Computed values

## FeCuP6 in C2/m, no. 12
r2SCAN meta-GGA results
reflectivity (450 nm): 47 %
reflectivity (550 nm): 45 %
reflectivity (633 nm): 45 %
reflectivity (650 nm): 45 %

## BaLa2Te3 in P-3m1
r2SCAN+rVV10 results
reflectivity (450 nm): 16 %
reflectivity (550 nm): 13 %
reflectivity (633 nm): 17 %
reflectivity (650 nm): 18 %

## Sc3HfSi8 in Pmm2, no. 25
r2SCAN meta-GGA results
reflectivity (450 nm): 48 %
reflectivity (550 nm): 54 %
reflectivity (633 nm): 56 %
reflectivity (650 nm): 56 %

## ZrRh4Al3 in R-3m, no. 166
r2SCAN meta-GGA results
reflectivity (450 nm): 40 %
reflectivity (550 nm): 47 %
reflectivity (633 nm): 49 %
reflectivity (650 nm): 49 %

## Y2Co3Ru in R-3m
r2SCAN meta-GGA results
reflectivity (450 nm): 57 %
reflectivity (550 nm): 58 %
reflectivity (633 nm): 56 %
reflectivity (650 nm): 58 %

## Sc3RuZn8 in P3m1, no. 156
r2SCAN meta-GGA results
reflectivity (450 nm): 51 %
reflectivity (550 nm): 51 %
reflectivity (633 nm): 54 %
reflectivity (650 nm): 54 %

## MgTa4Rh5 in P4/mmm, no. 123
r2SCAN meta-GGA results
reflectivity (450 nm): 52 %
reflectivity (550 nm): 58 %
reflectivity (633 nm): 56 %
reflectivity (650 nm): 55 %

## ZrPdAg in P6_3/mmc, no. 194
r2SCAN meta-GGA results
reflectivity (450 nm): 37 %
reflectivity (550 nm): 44 %
reflectivity (633 nm): 52 %
reflectivity (650 nm): 55 %